| compound | space group | system | theory | remark | result |
|---|---|---|---|---|---|
| YZrP2 | R-3m | - | r2SCAN | - | heat of formation -1.71 eV/atom |
| ordered In0.25Ga0.75As0.25Sb0.75 | Cm | at 3 GPa | vdW-DF-cx | - | density of states N(E) averaged over approximately E_F ± 0.2 eV 0.384 states/eV per atom |
| ordered NaInSe0.5Te1.5 | C2 | - | DD-RSH-CAM | - | calculated direct band gap 2.606 eV |
| ZrTiAg | I4mm | under uniaxial strain of +2% in the [100] direction, other dimensions fixed | PET-OMat-S (machine-learned potential) | without LO-TO splitting | top zone-centre optical mode 241 cm-1 |
| Ta3Rh5 | Cmmm | (001)-plane biaxial strain: +0.8% | WC | - | density of states N(E) averaged over approximately E_F ± 0.2 eV 0.799 states/eV per atom |
| La3InS6 | R3 | - | r2SCAN+D3(BJ) | - | conduction-band effective mass 0.98 m_e |
| Ba2P | I4/mmm | - | rMS-RPBEl | - | calculated bandgap 0.00 eV |
| ordered CdSe0.25Te0.75 | Pm | - | PBEsol+D3 | - | heat of formation -0.32 eV/atom |